Calculated properties

Crystal  System  Theory  Remark  Result
wurtzite AlN with Er on 16.7% of the cation sites  stress-free, one quasi-random Al40Er8N48 cell  HSE06 on r²SCAN+rVV10 geometries  this method missed its lab check; 4f levels left out  calculated band gap Eg (counting any defect levels) 4.74 eV
monoclinic (P21/c) Hf0.5Zr0.5O2 with Sc on 6.25% of the cation sites and compensating vacancies on 1.56% of the O sites  stress-free, one quasi-random Hf15Zr15Sc2O63 cell  DFT (PBEsol)  not checked against measurements  calculated band gap Eg (counting any defect levels) 3.49 eV
rutile TiO2 with 1 Sn for Ti in 8 formula units  (110) film clamped to the lattice of RuO2, space group C2/m  DD-PBE0 on r²SCAN+rVV10 geometries  not checked against measurements  calculated band gap Eg 3.25 eV
polar orthorhombic Hf0.75Zr0.25O2 (S.G. 29, Pca21), 3.12% O site vacancies, uncompensated  0 GPa, one Hf24Zr8O62 quasirandom supercell, lowest of the unconstrained ferroelectric switching paths found, 32 formula units  HSE06 on r²SCAN+rVV10 geometries  -  calculated band gap Eg (at the transition state) 2.44 eV
Pca2₁ Hf0.5Zr0.5O2  Hf16Zr16O64 SQS supercell, one configuration, matched to the polar phase's (001) plane at -1% biaxial strain, own lowest-energy orientation  HSE06 on r²SCAN+rVV10 geometries  not checked against measurements  calculated band gap Eg 5.74 eV
anatase TiO2 supercell of 16 formula units with 1 Sc and 1 Ta substituting for Ti  minimum-energy arrangement among those tried, cell and ions relaxed to zero stress, Pmm2  HSE06 on r²SCAN+rVV10 geometries  not checked against measurements  calculated band gap Eg 3.71 eV
HfO2 in the antipolar Pbca phase with Si substituting on 6.25% of cation sites and uncompensated V_O on 1.56% of O sites  fully relaxed, single Hf30Si2O63 SQS  r2SCAN meta-GGA  not checked against measurements  calculated band gap Eg (counting any defect levels) 2.55 eV
perovskite BaTiO3 with 2 Ga for Ti and 1 O vacancy in 8 formula units  lowest arrangement found, stress-free, space group P4mm  DFT-LDA  not checked against measurements  calculated band gap Eg 2.02 eV
ZrO2:Sn (polar orthorhombic, Pca2_1) with Sn on 3.12% of cation sites and 3.12% of O sites vacant, the vacancies uncompensated  fully relaxed, single Zr31SnO62 SQS  DFT-LDA  not checked against measurements  calculated band gap Eg (counting any defect levels) 1.51 eV
layered hexagonal GaN alloyed with Ca and Ta (16.7% and 8.33% of the cation sublattice, respectively), flat layers imposed  fully relaxed, single Ga36Ca8Ta4N48 SQS  HSE06 on r²SCAN+rVV10 geometries  this method missed its lab check  calculated band gap Eg (counting any defect levels) 2.34 eV
polar orthorhombic (Pca21) HfO2  (101) film at -1% biaxial strain, lowest unconstrained path found for polarization reversal in 32 formula units  HSE06 on r²SCAN+rVV10 geometries  -  calculated band gap Eg (at the transition state) 6.15 eV
perovskite BaTiO3 with 3 Ca for Ba in 8 formula units  one quasi-random cell, stress-free, space group Pmm2  DD-PBE0 on r²SCAN+rVV10 geometries  not checked against measurements  calculated band gap Eg 3.46 eV